Calculated properties

Calculations on La3CoSn [Pm-3m] with r2SCAN yield a volume of 29.5 Å3/atom.
Calculations on PbNiCoCd [F-43m] (using the CdRhNiPb cell parameters) with r2SCAN (remark: without LO-TO splitting) yield a highest phonon wavenumber at q = 0 (without LO–TO splitting) of 155 cm-1.